[r2SCAN+rVV10] HfO₂:Ca,Nb (6.25 and 12.5 cat%, respectively) in the monoclinic P21/c phase, no applied stress, one SQS realization with cell contents Hf₂₆Nb₄Ca₂O₆₄: effective coordination number of Nb = 6.2, mean bond length of Nb = 2.029 Å, effective coordination number of Hf = 6.7, mean bond length of Hf = 2.125 Å, effective coordination number of Ca = 6.8, mean bond length of Ca = 2.284 Å